Computed values

DFT-r2SCAN gives a Σ3(111) grain boundary in Mo with S in hole 1 an excess volume of 0.936 Å and a specific resistance of 1.252 fΩ m². DFT-r2SCAN gives a-Pt$_{0.50}$Si$_{0.50}$/Si interface model 1 with Sn_Si in plane 1 (site 1, 4 Si in the first shell) a volume added by the dopant of 7.31 Å³, an energy left once the dopant is taken out of 0.0010 eV and a volume change left once the dopant is taken out, in size of 0.049 Å³. LDA (CP2K, unrelaxed, basis: double-ζ polarised, mesh ang: 28, reach ang: 12, transmission mesh ang: 130) gives a Σ3 coincidence site lattice (CSL) boundary on the (111) plane of Mo a specific resistance of 0.809 fΩ m². HSE06+SOC predicts that a-Mo$_{0.33}$Si$_{0.67}$/Si interface model 4 with Sb_Si in plane 2 (site 1, 4 Si in the first shell) has a segregation energy from the bulk of -0.83 eV and a shift of the electron barrier of -0.381 eV. BEEF-vdW (VASP, free layers: 2, k points: 12, layers: 4) gives oxygen chemisorbed on a one-atom-thick rhodium overlayer on the (0001) face of osmium a O adsorption energy at 1/4 ML of -1.72 eV and a O adsorption energy from 1/4 to 1/2 ML of -1.19 eV. DFT-r2SCAN gives the Cu Σ5(310) grain boundary with S at interstitial site 1 a segregation energy per defect of -0.73 eV, a boundary energy of 0.39 J/m², an excess volume of 0.894 Å and a specific resistance of 0.917 fΩ m². LDA (SIESTA, on a learned potential's structure, single-ζ, mesh ang: 28, transmission mesh ang: 130) gives a Σ13(510) grain boundary in W with B in hole 1 and Si for its roomy atom a specific resistance of 1.205 fΩ m². r²SCAN (our DFT code, on a learned potential's structure, mesh ang: 45) gives the S-doped Rh Σ19(331) grain boundary (interstitial site 1) a segregation energy per defect of -1.42 eV and a boundary energy of -0.15 J/m². r²SCAN (VASP, unrelaxed, k points: 2) predicts that B_Si at the a-Ti$_{0.50}$(Si,Ge)0.50/Si$_{0.5}$Ge$_{0.5}$ contact (sample 13, plane 2, site 1, neighbours: 1 Ge, 3 Si) has a segregation energy from the bulk of -0.1 eV and a shift of the electron barrier of 0.250 eV. DFT-HSE06 gives F hopping along Si⁰-Si²⁺-O at a Si(001)/SiO2 interface, model A (entry 22: Si-Si 2.38 Å, Si-O-Si 139°) a formation energy relative to the atom in crystalline Si of -1.06 eV. DFT-HSE06 predicts that O-to-O hopping of antimony across Si⁴⁺ in glassy SiO$_{2}$ (model A, around site 53, ∠SiOSi = 132° and 145°) has a formation energy relative to the atom in crystalline Si of 1.93 eV, an energy change in the hop of 0.840 eV and a migration barrier of 1.27 eV. the mean of r²SCAN and BEEF-vdW predicts that chemisorbed oxygen on Os/Ru(0001) capped with one monolayer of Ru has a O adsorption energy at 1/4 ML of -2.78 eV, a O adsorption energy from 1/4 to 1/2 ML of -2.21 eV, a O adsorption energy from 1/2 to 1 ML of -1.60 eV, a change in work function at 1/4 ML of 0.24 eV, a upright O vibration at 1/4 ML of 487 cm⁻¹ and an energy of swapping the top two layers under oxygen of 0.17 eV/atom. HSE06+SOC predicts that B_Si at the a-Ti$_{0.50}$Si$_{0.50}$/Si contact (sample 23, plane 1, site 1, neighbours: 1 Ti, 4 Si) has a segregation energy from the bulk of -0.89 eV and a shift of the electron barrier of 0.214 eV. r²SCAN (our DFT code, on a learned potential's structure) predicts that the second configuration of the (31$\bar{4}$0) grain boundary in ruthenium with carbon substituted at the open site has a specific resistance of 1.009 fΩ m². the mean of r²SCAN and BEEF-vdW predicts that oxygen chemisorbed on a one-atom-thick platinum overlayer on the (111) face of iridium at +4.5 percent strain has a O adsorption energy at 1/4 ML of -0.99 eV, a upright O vibration at 1/4 ML of 413 cm⁻¹ and an energy of swapping the top two layers under oxygen of -0.010 eV/atom. r²SCAN (VASP, relaxed, k points: 4) predicts that As_Si at the a-Ti$_{0.50}$(Si,Ge)0.50/Si$_{0.5}$Ge$_{0.5}$ contact (sample 12, plane 3, site 2, neighbours: 2 Ge, 2 Si) has a segregation energy from the bulk of -0.67 eV, a shift of the electron barrier of -0.860 eV and a volume added by the dopant of 3.17 Å³.